With RPBE, we obtain for the CsCl-type NiAl(110) / 6 atomic planes of Ta-terminated anti-CdI2-type Ta2N(0001) / CsCl-type NiAl(110) junction (bottom-to-top order, 8:11:8 commensurate interface supercell (surface cells per layer), max. strain 3.2%, layer-to-layer twist of close-packed rows 8°, then 8°) (remark: the same calculation in r2SCAN missed its lab check; an idealized interface) an adhesion work between Ta$_{2}$N and the top NiAl of 3.35 J m⁻².

With r²SCAN, we obtain for the bcc Mo(110) / FeB-type HfSi(010) junction (stacking from bottom to top, 10:2 coincidence cell, strain ≤ 2.8%, close-packed rows rotated by 4° from one crystal to the next) (remark: this method missed its lab check; an idealized interface; a lower structure may exist) a work of adhesion between bottom Mo and top HfSi of 3.64 J m⁻².